Calculated properties

EuPd2Pt2Ag in Imm2
functional: SevenNet-0 (machine-learned potential)
remark: without LO-TO splitting
highest phonon wavenumber at q = 0 (without LO–TO splitting): 235 1/cm

Ag1 Al1 Ni2 O4 in I-42m, tetragonal, +2.4% biaxial strain in the (110) plane
functional: hybrid DFT (HSE06)
computed band-gap energy: 2.06 eV

In5 N1 P4 in R3m, rhombohedral, +1.5% uniaxial strain along [0001]
functional: DFT (PBEsol)
mean atomic volume: 23.5 Å3/atom

Au1 Ba2 N1 in R3m, rhombohedral
functional: DFT (PBEsol)
θ<sub>D</sub> from elastic constants: 166.2 K

Hf2 S4 Se6 Sn3 in P3m1, trigonal
functional: PET-OMat-S+D3(BJ) (machine-learned potential)
mean atomic volume: 24.0 Å3/atom

CdZn3Sn2O8 in R-3m
functional: HISS
computed band-gap energy: 2.97 eV

AuBiS2 in R-3m, -1.5% biaxial strain in the (0001) plane
functional: QSGW
computed smallest valence-to-conduction band gap at the same k-point: 2.787 eV

Pd4Si in Cmmm
functional: PET-OMat-S (machine-learned potential)
remark: without LO-TO splitting
highest phonon wavenumber at q = 0 (without LO–TO splitting): 339 1/cm